First-principles data

Formula	Symmetry	Theory	Opposite-spin valence band edge below the VBM [eV]	Opposite-spin conduction band edge above the CBM [eV]
ZnVTeO6	C2/c	r2SCAN meta-GGA	1.51	0.38
Ag<sub>2</sub>BiF<sub>6</sub>	C2/m, monoclinic	r2SCAN meta-GGA	0.30	3.43